LiV2O3(PO4) in P2_1 by r2SCAN+U → formation energy -2.49 eV atom⁻¹
C7H6N4O2 in P21/c by r2SCAN+rVV10 → formation energy -0.25 eV atom⁻¹
LiNiPtO4 in Imma by r2SCAN+U → formation energy -1.23 eV atom⁻¹
Ba2Cd2O2TeS in P3m1 by r2SCAN+rVV10 → formation energy -1.82 eV atom⁻¹
LaAuZn2In in I-4m2 by DFT-r2SCAN → formation energy -0.53 eV atom⁻¹
La3OsCl3 in P21/m by r2SCAN+rVV10 → formation energy -1.76 eV atom⁻¹
KTlHgCl4 in P21/m by r2SCAN+rVV10 → formation energy -1.34 eV atom⁻¹
Ca8Mg2Ag in C2/m by DFT-r2SCAN → formation energy -0.05 eV atom⁻¹
LaNiIn2 in Cmcm by DFT-r2SCAN → formation energy -0.52 eV atom⁻¹
VNiSi in Pnma by DFT-r2SCAN → formation energy -0.62 eV atom⁻¹
Ba3Pd2P2 in Immm by r2SCAN+rVV10 → formation energy -1.02 eV atom⁻¹
RbErP2O7 in P2_1/c by DFT-r2SCAN → formation energy -2.93 eV atom⁻¹
CaPd7Bi2 in I4/mmm by DFT-r2SCAN → formation energy -0.33 eV atom⁻¹
La3Rh2Zn in P4/mmm by DFT-r2SCAN → formation energy -0.56 eV atom⁻¹
V8Al4CN3 in P-3m1 by DFT-r2SCAN → formation energy -0.82 eV atom⁻¹
V2Ru in Cmcm by DFT-r2SCAN → formation energy -0.36 eV atom⁻¹
C17H13N3OS in P2_1/m by r2SCAN+rVV10 → formation energy 0.00 eV atom⁻¹
Nb2NiSe2S4 in C2/m by r2SCAN+rVV10 → formation energy -0.91 eV atom⁻¹
LiPuSn2Se4 in P2/m by r2SCAN+rVV10 → formation energy -1.03 eV atom⁻¹
Na3I2Cl in Immm by r2SCAN+rVV10 → formation energy -1.66 eV atom⁻¹
NbGaAl in Cmcm by DFT-r2SCAN → formation energy -0.38 eV atom⁻¹
CsNaTiTe3 in C2/c by r2SCAN+rVV10 → formation energy -1.04 eV atom⁻¹
La2Te5O13 in P-1 by r2SCAN+rVV10 → formation energy -1.88 eV atom⁻¹
Ca3MnI8 in R-3m by r2SCAN+U+rVV10 → formation energy -1.59 eV atom⁻¹